DFT results

| crystal | system | functional | remark | result |
|---|---|---|---|---|
| bare Ru(0001) | surface Ru atom (bonded to 9 Ru, and to N of the adsorbate; level with the adsorbate-free surface's top heavy atom) beside intact adsorbed pyridine, coverage 0.99 per nm² | r²SCAN on r²SCAN+rVV10 geometries | - | ground-state q_Bader(Ru) 0.18 e; Bader charge on core-ionised Ru, counting the hole's positive charge -0.12 e |
| clean RuAl(110) | surface Ru atom (bonded to 6 Al and 4 Ru, and to Cl of the adsorbate; 0.2 Å above the adsorbate-free surface's top heavy atom; one of 4 alike) beside intact adsorbed MoCl5, adsorbed at an areal density of 1.00/nm² | r²SCAN on r²SCAN+rVV10 geometries | at best metastable, as a reacted form is lower | ground-state q_Bader(Ru) -1.39 e; Bader charge on core-ionised Ru, counting the hole's positive charge -1.28 e; ground-state local spin moment of Ru 0.17 μB; Ru local magnetic moment (spin part, with core hole) 0.01 μB |